Calculations on ZrTa$_5$C$_5$H (No. 8) (no spin) with r2SCAN yield an energy of formation of -0.71 eV per atom.
Calculations on an interstitial H atom ($\mathrm{H_{i}}$) in Zr$_7$N$_8$ (No. 2) with r2SCAN yield a change of the cell's net moment with one H atom added of 0.00 μB.
With r2SCAN, we obtain for Sc$_2$NbCrC$_3$ (No. 12) a net moment of 0.00 μB per atom.
With r²SCAN+rVV10, we obtain for Ag$_8$Hg$_3$PdGe$_4$Te$_8$S$_8$ (No. 5) a volume of 26.1 Å³ per atom.
Calculations on CrNbI$_6$ (No. 146) with r2SCAN yield a bulk modulus of 10 GPa.
With r²SCAN+rVV10, we obtain for Pb$_7$Sn$_8$NbTe$_{16}$ (No. 8) an energy of formation of -0.34 eV per atom.
Calculations on Mg$_8$ZnN$_6$ (No. 193) with the study of doping limits (r²SCAN, against HSE06's band edges) yield a n-type doping limit below the conduction-band bottom of -0.32 eV, a p-type doping limit above the valence-band top of 0.19 eV and a higher doping limit of 0.19 eV.
With r2SCAN, we obtain for Sr$_2$Pt$_4$P$_3$ (No. 119) a density of 10.26 g/cm³, an energy above competing phases of 12 meV/atom, a cohesive energy of 5.09 eV/atom and a states at Fermi level of 0.53 per eV per atom.
With r2SCAN, we obtain for a (01-12)-oriented surface of Ca$_3$IrO$_6$ (No. 148) (remark: on (01−12), with the saddle 0.02 eV below the gas) a barrier to splitting gaseous H2 in r2SCAN of 0 eV.
With r2SCAN, we obtain for a (321)-oriented surface of Ti$_3$W$_{13}$ (No. 221) a surface energy of 3.55 J/m².
Calculations on Zn$_3$V$_2$O$_8$ (No. 64) with r2SCAN yield an energy of formation of -2.15 eV per atom.
Calculations on MgAl2O4 spinel (Fd-3m) with HSE06 yield a calculated least direct gap of 7.22 eV.
With r2SCAN, we obtain for VCuAl$_2$ (No. 123) a root-mean-square Fermi velocity of 4.25 10⁵ m/s, a plasma frequency along a of 3.00 eV, a plasma frequency along b of 3.00 eV and a plasma frequency along c of 4.11 eV.
With r²SCAN+rVV10, we obtain for Mn3WO6 (R-3) a shear modulus of 48 GPa and a Young's modulus of 130 GPa.
Calculations on Sb$_2$TeS$_2$ (No. 166) with optB86b-vdW yield an energy of formation of -0.16 eV per atom.
With r²SCAN+DMFT at 600 K, paramagnetic, we obtain for GdTiO3 (Pnma) (double counting: following, kelvin: 600) a paramagnet's largest lasting local moment along one axis by DMFT of 0.90 μB and a largest instantaneous local moment along one axis by DMFT of 1.31 μB.
With r2SCAN, we obtain for a (116)-oriented surface of D023 HfAl$_3$ (No. 139) a surface energy of 1.66 J/m².
With r2SCAN, we obtain for PtGe$_{64}$ (No. 166) an energy of formation of 0.02 eV per atom.
With r²SCAN+rVV10, we obtain for a (101)-oriented surface of Sc$_2$Ge$_2$O$_7$ (No. 11) an ionization potential of 7.45 eV.
With r2SCAN, we obtain for a (21-32)-oriented surface of Hf$_5$Ga$_3$ (No. 193) a work function of 3.76 eV.
With r2SCAN, we obtain for interstitial B in Fe21Al2B6 (Fm-3m) a binding energy of one added B atom of -0.48 eV, a volume that one added B atom takes up of 4.6 Å³ and a change of the cell's net moment with one B atom added of 0.42 μB.
With r²SCAN+rVV10, we obtain for MnCr$_2$Te$_4$ (No. 12) a volume of 25.4 Å³ per atom.
With r²SCAN+U ΔSCF, scaled to measurement, we obtain for KLuMgSe$_3$ (No. 63) an estimated energy of Ce³⁺'s lowest 4f-5d absorption of 2.66 eV.
Calculations on Ca$_3$Cu$_{12}$FeSn$_{16}$O$_{48}$ (No. 8) with HSE06 yield a density of 6.68 g/cm³ and an energy above competing phases of 43 meV/atom.